| Formula | Symmetry | System | Method | Wavenumber below which vibrational modes carry 50% of the heat current [cm^-1] | Wavenumber below which vibrational modes carry 90% of the heat current [cm^-1] |
|---|---|---|---|---|---|
| NiO6Sr2Te | No. 14 | at 300 K | r²SCAN+U | 65 | 235 |
| monoclinic LaO4Ta | - | at 300 K | DFT-r2SCAN | 67 | 289 |
| Co2F6Fe | No. 136 | at 300 K | r²SCAN+U | 81 | 197 |
| ordered ZrTe0.5S1.5 | No. 12 | at 300 K | r²SCAN+rVV10 | 40 | 108 |